Computed values

crystal  system  functional  remark  result
CHCHCHCHCH on the Ni/Si-terminated NiSi(010) surface (b < a < c setting)  -  r²SCAN+rVV10//rev-vdW-DF2  the same calculation in rev-vdW-DF2 missed its lab check; the surface itself rearranges  formation energy (against CH4(g) and H2(g)) 5.04 eV
SiH3(NMe2) adsorbed on bare bixbyite Y2O3(111)  intact molecule, surface coverage 0.52 nm^-2  ωB97M-V//r²SCAN+rVV10  not checked against measurements  adsorption energy (negative if bound) -1.84 eV
SiMe3(NHSiMe3) adsorbed on bare α-Al2O3(0001)  intact molecule, surface coverage 0.73 nm^-2  r²SCAN+rVV10  not checked against measurements  adsorption energy (negative if bound) -1.92 eV
a-In-Zn-O (cation ratio In:Zn = 2:1)  O atom (bonded to 2 In and 1 Zn; 2.77 Å from the defect) at an O vacancy holding one H (charge -1; as H on metal; the missing O was bonded to 3 In and 1 Zn; nearest metals In at 1.8 Å, In at 2.0 Å, Zn at 2.1 Å, In at 3.2 Å and In at 3.4 Å)  HSE06 on r²SCAN geometries  such values missed their lab check; a learned potential made the glass; it may ionize in a larger cell; metals trap two of the electrons, and in HSE06 such forms are almost never as stable as charge +1; includes a lasting rearrangement of the glass  quadrupole coupling C_Q of ¹⁷O 5.23 MHz
Cl⁻ + SiCl(NCO)⁺ ion-pair channel of gas-phase SiCl2(NCO) under electron impact  -  B2GP-PLYP-D3(BJ)//ωB97X-D3(BJ)  not checked against measurements  thermochemical threshold energy at 0 K 8.62 eV
gas-phase reaction Sn(OtBu)4 → Sn(OtBu)3 + OtBu  -  PBE0-D3(BJ)  not checked against measurements  bond dissociation enthalpy at 298 K 308.0 kJ/mol; reaction entropy at 298 K and 1 bar 210 J/(mol K)
isolated slab with 8 metal-atom layers built from bulk ferroelectric Pca21 Hf0.5Zr0.5O2 in the (011) orientation  1×2 slab, polar along c, layer-by-layer Hf/Zr ordering, each 75 Å² cell carrying 3 added OH⁻ on its positive face and as many H⁺ on its negative face  r²SCAN+rVV10  not checked against measurements; it may have no barrier to the lower form; only metastable  mean cation Bader charge in cation layer 7 (counted from the polarization's positive face) 2.67 e; mean cation Bader charge in cation layer 8 (counted from the polarization's positive face) 2.60 e
the gas-phase dissociation Zr(NEtMe)2 → Zr(NEtMe) + NEtMe  -  r²SCAN-D4//ωB97X-D3(BJ)  not checked against measurements; a ground state's spin is unsure  bond dissociation energy at 0 K 3.84 eV
amorphous InGaZnO4 of low density (4.75 g/cm³)  O atom (bonded to 1 Ga and 2 Zn; 3.26 Å from the defect) at an O vacancy holding one H (charge -1; as H on metal; the missing O was bonded to 1 In, 1 Ga and 1 Zn; nearest metals In at 2.0 Å, Zn at 2.0 Å, Ga at 2.0 Å, Ga at 3.0 Å and Zn at 3.7 Å)  DFT-r2SCAN  such values missed their lab check; a learned potential made the glass; it may ionize in a larger cell; metals trap two of the electrons, and in HSE06 such forms are almost never as stable as charge +1  quadrupole coupling C_Q of ¹⁷O 5.58 MHz; field-gradient asymmetry η 0.20
Si-O scission by HF with HCl (aqueous, SiO2 modeled as the cluster Si(OH)3-OSi(OH)3)  microsolvated by 3 additional H2O, c(preassociated etchant) = 1 mol/L, associative path  ωB97M-V/SMD//B3LYP-D4  this method missed its lab check; in ωB97M-V/SMD it lies below a neighboring minimum, so is no barrier from that side  Gibbs energy of the second transition state relative to the separated reactants (H transfer, 25 °C) 24.3 kJ/mol
a-In-Ga-O (cation ratio In:Ga = 3:1)  O atom (bonded to 2 In and 1 Ga; 2.03 Å from the defect) at interstitial H (charge +1; as a hydroxyl; nearest metals In at 2.6 Å, In at 2.7 Å, In at 2.8 Å, Ga at 2.9 Å and In at 3.5 Å)  HSE06 on r²SCAN geometries  such values missed their lab check; a learned potential made the glass  quadrupole coupling C_Q of ¹⁷O 3.66 MHz
Si(001) 2×1 surface with the first layer replaced by Ge, without co-adsorbates  reaction PHC(CH3)3* → PC(CH3)3* + H* (decomposition of an adsorbed fragment; the group's H moves to a surface Ge atom that is three or more bonds from its site, and its P atom bonds to a surface Ge atom that is two bonds from its site) at the two atoms of one dimer (Ge-PHC(CH3)3 and Ge-H), periodic surface cell, 2.36 nm²  transition-state theory on RPBE//r²SCAN+rVV10  r2SCAN+rVV10 missed its lab check on barriers  log10 of the rate constant of crossing the barrier in s⁻¹ (400 °C) 4.4; log10 of the rate constant of crossing the barrier in s⁻¹ (600 °C) 6.3; log10 of the rate constant of crossing the barrier in s⁻¹ (800 °C) 7.6; log10 of the rate constant of crossing the barrier in s⁻¹ (1000 °C) 8.4